- Au2GaInSe2Te2 (space group C2): PBEsol average nearest-neighbor distance at the 4-coordinate Au site 2.651 Å
- AuHg2InS4 (space group Cm): r2SCAN average nearest-neighbor distance at the 4-coordinate Au site 2.608 Å